Calculated properties

With hybrid DFT (HSE06), we obtain for GeSi5 [#13] a calculated direct gap Eg,dir of 1.076 eV and a directionally averaged hole effective mass (harmonic mean) of 0.206 m0.
Calculations on AgAu3In4O8 [#166] with BLYP yield a calculated direct gap Eg,dir of 0.257 eV.
Calculations on Ti7Ru [#139] with PET-OMat-S (machine-learned potential) (remark: without LO-TO splitting) yield a highest phonon wavenumber at q = 0 (without LO–TO splitting) of 249 1/cm.
Calculations on Ta4AuHgC2 [#187] (on the lattice of Hf4AuHgC2) with DFT (PBEsol) yield a density of states N(E) averaged over approximately EF ± 0.2 eV of 0.482 states/eV per atom.
With hybrid DFT (HSE06), we obtain for Pb3Cd2S3Te2 [R3m] (+1.5% uniaxial strain along [1-100]) a calculated energy band gap of 1.1 eV.
Calculations on Zr2HfPdSi4 [#6] (+3.6% uniaxial strain along [100], other dimensions held) with DFT (PBEsol) yield a density of states N(E) averaged over approximately EF ± 0.2 eV of 0.551 states/eV per atom, an E_strain of 15.71 meV per atom and an applied uniaxial stress (σ > 0 for tension) of 7.946 GPa.
With r²SCAN+rVV10, we obtain for HgSnS [#63] (at 1.5 GPa) a unit-cell parameter a of 3.749 Å, a lattice constant b of 13.80 Å, a cell length c of 5.823 Å, a crystallographic density Dx of 7.748 g/cm³, a mean NN distance of 2.696 Å and a shortest bond length from Hg to its first coordination sphere of 2.911 Å.
Calculations on FeCo6Sb [#123] with DFT (PBEsol) yield an enthalpy of formation of 0.0 eV/atom.
With GAM, we obtain for Cu3Al2GaSe6 [#5] a directionally averaged hole effective mass (harmonic mean) of 0.438 m0.
With DFT (LDA), we obtain for UAu2 [#191] (remark: not the ground state; without LO-TO splitting) a highest phonon wavenumber at q = 0 (without LO–TO splitting) of 152 1/cm.
Calculations on InAlCl6 [#5] with PET-MAD-S 1.6+D3(BJ) (machine-learned potential) yield a lowest optical phonon frequency at Γ (imaginary shown as negative) of 83.48 1/cm.
Calculations on HoFe3B2 [P6/mmm] with DFT (PBEsol) (remark: doubtful) yield a density of states N(E) averaged over approximately EF ± 0.2 eV of 1.427 states/eV per atom.